Calculated properties

Compound & Space group & Method & Volume per atom [Å3/atom] \\
\hline
MnPt5Sb & P4/mmm & r2SCAN & 16.9 \\